DFT results

compound  case  functional  remark  quadrupole coupling C_Q of ¹⁷O [MHz]  field-gradient asymmetry η
amorphous InGaZnO4 (cooled at 3 K/ps)  O atom (of a hydroxyl; neighbours Ga at 1.97 Å (which has 5 O), In at 2.14 Å (5 O); H at 0.987 Å; 0.99 Å from the defect) at an O vacancy holding two H (charge +2; as one H on metal and a hydroxyl; the missing O was bonded to 3 In and 1 Zn; nearest metals In at 2.1 Å, In at 2.1 Å, In at 2.6 Å, Zn at 2.7 Å and Ga at 3.2 Å)  HSE06 on r²SCAN geometries  such values missed their lab check; a learned potential made the glass  -5.48  0.69
amorphous gallium-zinc oxide (5:1 Ga:Zn)  O atom (bonded to 3 Ga; 2.67 Å from the defect) at interstitial H (charge -1; as H on metal; nearest metals Ga at 1.6 Å, Ga at 2.4 Å, Ga at 2.9 Å, Ga at 3.0 Å and Zn at 3.1 Å)  r2SCAN  such values missed their lab check; a learned potential made the glass; usually not the lowest form at this charge  3.93  0.68
Ga$_2$O$_3$ with an amorphous structure  O atom (bonded to 3 Ga; 3.68 Å from the defect) at interstitial H (charge -1; as a hydroxyl; nearest metals Ga at 2.4 Å, Ga at 2.4 Å, Ga at 2.8 Å, Ga at 3.2 Å and Ga at 3.4 Å)  r2SCAN  such values missed their lab check; a learned potential made the glass; metals trap two of the electrons, and in HSE06 such forms are almost never as stable as charge +1; includes a lasting rearrangement of the glass  -3.33  0.85
amorphous phase of In-Ga-Zn-O with 4:1:1 cation stoichiometry  O atom (bonded to 3 In at 2.13 to 2.20 Å), quenched structure 4, no defects  r2SCAN  such values missed their lab check; a learned potential made the glass  1.81  0.82